DFT results

Hf-Zr-In compound HfZr9In2 (space group P4/mmm, #123) by r2SCAN (remark: metallic, and in good metals electrons carry most of the heat) → K/μ 2.00, longitudinal elastic wave velocity (vl) 4.67 km s⁻¹, transverse sound velocity 2.56 km s⁻¹, average acoustic velocity 2.85 km s⁻¹, Debye characteristic temperature 300 K, amorphous limit of the lattice thermal conductivity 0.68 W/m·K